Calculated properties

1. FeO5S (C2/c): r2SCAN+U linear pressure coefficient of E_g 20.7 meV/GPa, calculated change in band gap per unit volumetric strain -1.23 eV, calculated change in the smallest direct energy gap per unit volumetric strain -0.97 eV, volume dependence of the magnetic moment, ∂ln m/∂ln V 0.36, B 59.2 GPa
2. Li3BN2 (P42/mnm): r2SCAN linear pressure coefficient of E_g 23.2 meV/GPa, calculated change in band gap per unit volumetric strain -1.62 eV, calculated change in the smallest direct energy gap per unit volumetric strain -0.71 eV, B 69.9 GPa